DFT results

rhombohedral BeGeCTe in R3m
functional: PBEsol
remark: doubtful: it includes the strain energy of another functional's geometry
E_f: 0.7 eV atom⁻¹

hexagonal TiSiC2 in P6_3mc
functional: PET-OMat-S+D3(BJ) (machine-learned potential)
lowest Γ-point phonon frequency excluding acoustic modes (imaginary reported as negative): 96.59 cm⁻¹

SnSeTe, two-dimensional crystal
functional: r2SCAN
remark: doubtful
electron work function: 5.4 eV

rhombohedral RuZrN2 in R-3m, [11-20] axis strained uniaxially by -1.5%
functional: SevenNet-0+D3(BJ) (machine-learned potential)
strain energy per atom: 0.010 meV atom⁻¹
applied uniaxial stress (σ > 0 for tension): 0.252 GPa

MgCaSi2O6 diopside
functional: LDA
conduction-band effective mass: 0.45 m0

Al3GaP2As2 in Fmm2, on the lattice of Al3InP2As2
functional: PBE
mean NN distance: 2.461 angstrom
mean distance d_avg of the 4 nearest atoms from the Ga site: 2.488 angstrom

t-ZrO2, ε_biax = -1.2% in the (001) plane
functional: PBE
lowest Γ-point phonon frequency excluding acoustic modes (imaginary reported as negative): 98.08 cm⁻¹

trigonal Pb2TiS4Se2 in P-3m1
functional: LDA
electronic density of states near the Fermi level (within about 0.2 eV): 0.478 states/eV per atom

hexagonal TiBaTe3 in P6_3/mmc
functional: HSE03
calculated band gap: 0.0 eV

YLuO3 in P3m1, P3m1 order with 17% unlike pairs
functional: PBE
total energy with respect to the P3m1 configuration with 33% unlike-atom pairs: 0.234 meV atom⁻¹

orthorhombic MoW in Cmme, (010) biaxial strain, ε_∥ = +2%, ε_⊥ = 0
functional: LDA
electronic density of states near the Fermi level (within about 0.2 eV): 0.554 states/eV per atom
mean Fermi velocity ⟨v_F⟩: 7.060 10⁵ m/s

alpha-Ta2C in P-3m1, at 10 GPa
functional: LDA
electronic density of states near the Fermi level (within about 0.2 eV): 0.238 states/eV per atom